First-principles data

DFT-HSE06 run on wurtzite ZnO in P63mc, Pt on Zn's site, charge -1, spin 1/2, about Cs symmetry, nucleus: O with 4 Zn at 1.94 to 1.99 Å, 3.18 Å from the atom with the most spin finished: ¹⁷O HFC principal value Aii (lowest in magnitude) = -12.5 MHz, intermediate-magnitude principal value of the ¹⁷O hyperfine tensor = -12.9 MHz, largest-magnitude principal value of the ¹⁷O hyperfine tensor = -18.5 MHz, core-polarisation term of the isotropic ¹⁷O HFCC = 1.05 MHz
transition-state theory on RPBE with r²SCAN+rVV10's prefactor run on isolated Zn adatom at the A step of stepped Cu(111) (square microfacet) (remark: the same calculation in r2SCAN+rVV10 missed its lab check on barriers; only a scale, as the barrier is under 3 kT) finished: k_terrace per path for hopping (T = 25 °C) = 3e+11 s⁻¹, k_terrace per path for hopping (T = 100 °C) = 4.2e+11 s⁻¹, k_terrace per path for hopping (T = 250 °C) = 6.1e+11 s⁻¹, k_terrace per path for hopping (T = 400 °C) = 7.5e+11 s⁻¹
rev-vdW-DF2 run on fluorine loss from adsorbed SiFCH3 (SiFCH3* → SiCH3* + F*) on the Mo/Si-terminated (110) slab of tetragonal MoSi2 finished: d(Si–F) at the transition state for the bond being cleaved = 2.31 angstrom, magnitude of the TS imaginary frequency with the slab atoms held fixed = 174 cm-1, Bader charge on the adsorbate in the transition state (net) = -0.62 e, ZPE correction to the forward barrier = -0.01 eV
r²SCAN ΔSCF run on amorphous oxide of In and Ga in the atomic ratio 1:2, Ga atom (with a share of the trapped electrons; neighbours O at 1.84, 1.90 and 1.93 Å; nearest metal Ga at 2.62 Å; 1.62 Å from the defect) at an O vacancy with one H 2.3 Å away (charge -1; as H on metal; the missing O was bonded to 1 In and 3 Ga; the metals nearest to the vacant site are Ga at 1.6 Å, Ga at 1.7 Å, Ga at 2.3 Å, In at 2.7 Å and Ga at 3.3 Å) (remark: not checked against measurements; a learned potential made the glass; metals trap two of the electrons, and in HSE06 such forms are almost never as stable as charge +1; without the cell's charged background, about 0.2 eV higher per unit of positive charge) finished: Ga 2p core-level binding energy shift relative to the Ga average in the defect-free film = -0.60 eV
DFT-HSE06 run on 3C-SiC in F-43m, complex of boron replacing silicon and a carbon antisite on the silicon site, 3C polytype, charge 0, spin 1/2, about Cs symmetry, nucleus: Si with 4 C at 1.87 to 1.91 Å, 1.91 Å from the atom with the most spin, mean of 2 alike finished: local spin population from Voronoi analysis = 0.008 electrons, spin-up minus spin-down s occupation in the atom's PAW sphere = -0.003 electrons, p-orbital spin population in the atom's PAW sphere = -0.008 electrons, Nd↑ − Nd↓ in the atom's PAW sphere = 0.010 electrons
DFT-HSE06 run on interstitial Ga near the a-Al2O3/a-InGaZn4O7 interface, interface 1, 0.2 Å into a-Al2O3, charge +3: bonded to 4 O, charge +1: bonded to 3 O + 2 Zn (remark: one site in one model; a metastable level; not converged with the cell's size; this method missed its lab check; includes rebonding) finished: vertical transition level relative to the a-InGaZn4O7 valence band maximum, q = +1 → +2 = 0.71 eV, E_rel (q: +1 → +2, after the vertical transition) = 1.17 eV, mass-weighted structural difference between the equilibrium geometries in charge states +2 and +1 = 9.2 amu^½ Å
harmonic transition-state theory on RPBE//rev-vdW-DF2 run on reaction Al(CH3CH(CH2)CH3)3* → Al(CH3CH(CH2)CH3)2* + CH3CH(CH2)CH3* on Al/Sc-terminated Al3Sc(111) precovered with 2.5 (Cp) per nm², 2.03 nm² surface supercell (remark: the surface itself rearranges; any barrier to entering the layer is left out; may be too fast, as any rise to the separated fragments isn't counted) finished: log10 of the reactive sticking coefficient at 300 °C, neglecting site blocking by the layer = -28.7
r²SCAN+rVV10 run on antipolar orthorhombic (Pbca) ZrO2 with Ba on 3.12% of the cation sites and Nb on 6.25% of the cation sites, stress-free, one quasi-random Zr29Nb2BaO64 cell finished: Bader charge of Nb (average) = 2.87 e, Bader charge of Zr (average) = 2.69 e, Bader charge of Ba (average) = 1.54 e, Bader charge of O (average) = -1.33 e
DFT (LDA) run on wurtzite AlN with B on 8.33% of the cation sites and Gd on 8.33% of the cation sites, stress-free, one quasi-random Al40B4Gd4N48 cell, uniform polarization reversal through the layered hexagonal structure (remark: not checked against measurements) finished: ferroelectric switching energy barrier = 253.7 meV per formula unit, energy offset of the reversed-polarization state from the starting state, without dopant migration = -7.9 meV per formula unit
DFT-r2SCAN run on amorphous oxide of In and Zn in the atomic ratio 1:2, O atom (bonded to 4 In; 3.10 Å from the defect) at an O vacancy holding one H (charge -1; as H on metal; the missing O was bonded to 3 In and 1 Zn; nearest metals In at 2.2 Å, In at 2.2 Å, Zn at 2.3 Å, In at 2.3 Å and In at 3.1 Å) (remark: not checked against measurements; a learned potential made the glass; it may ionize in a larger cell; metals trap two of the electrons, and in HSE06 such forms are almost never as stable as charge +1; without the cell's charged background, about 0.2 eV higher per unit of positive charge; with the core hole its sign may differ) finished: initial-state O 1s core-level binding energy shift relative to the O average in the defect-free film = -0.34 eV, initial-state contribution to the O 1s binding energy shift, referenced to the same atom with no defect present = 0.11 eV
DFT-r2SCAN run on wurtzite CdSe (P63mc) with Cl on 2.78% of the Se sites (4.9×10²⁰ cm⁻³), periodic array of neutral dopants, at the undoped r2SCAN+rVV10 lattice, no spin-orbit coupling (remark: the same calculation in HSE06 missed its lab check) finished: Drude effective mass in the c direction of the dopant-free host with the same number of electrons in rigid bands = 0.311 m_e, optical effective mass perpendicular to the c axis (undoped host, rigid bands, same electron concentration) = 0.345 m_e
detailed balance with unit sticking on r²SCAN+rVV10//rev-vdW-DF2 run on MeCpH adsorbed on Ir(100), MeCpH: 1-methylcyclopentadiene (remark: the same calculation in rev-vdW-DF2 missed its lab check on binding energies) finished: log₁₀ of the desorption rate coefficient in s⁻¹ at 200 °C = -17.6, log₁₀ of the desorption rate coefficient in s⁻¹ at 300 °C = -11.2, log₁₀ of the desorption rate coefficient in s⁻¹ at 400 °C = -6.7